compound, system, functional, remark, quadrupole coupling C_Q of ¹⁷O [MHz], field-gradient asymmetry η
amorphous InGaZnO4 with a low mass density of 5.53 g cm⁻³, "O atom (bonded to 2 Ga and 1 Zn; 3.42 Å from the defect) at interstitial H (charge -1; as a hydroxyl; nearest metals Ga at 2.3 Å, Zn at 2.6 Å, In at 2.8 Å, In at 2.8 Å and Zn at 2.9 Å)", DFT-r2SCAN, "such values missed their lab check; a learned potential made the glass; it may ionize in a larger cell; metals trap two of the electrons, and in HSE06 such forms are almost never as stable as charge +1; includes a lasting rearrangement of the glass; the sign means little, as η is near 1", 2.66, 0.94